First-principles data

[r²SCAN] Ta-Mn-Fe compound Ta3Mn2Fe [No. 123]: N(EF) including spin-orbit coupling = 0.57 per eV per atom, SOC-corrected cohesive energy = 5.71 eV/atom
[r2SCAN+U] chromium zirconium niobium fluoride Cr4Zr3NbF24 [No. 6]: m*h,b = 36 m_0
[r²SCAN] cerium nickel protactinium sulfide CeNiPaS4 [No. 2]: Ni–S nearest-neighbor distance = 2.18 Å, Pa–S nearest-neighbor distance = 2.66 Å, Ce–S nearest-neighbor distance = 2.80 Å
[r2SCAN+rVV10 shifted to the HSE06 gap] cesium praseodymium cadmium telluride CsPrCdTe3 [No. 63] (remark: 4f levels left out): calculated onset–gap separation (E_onset − E_gap) = 0.16 eV, direct absorption edge (α = 10 μm⁻¹) = 2.75 eV, direct absorption coefficient at 589 nm = 0.00 per μm, ideal PCE at 0.5 μm absorber thickness (direct transitions only) = 15.1 %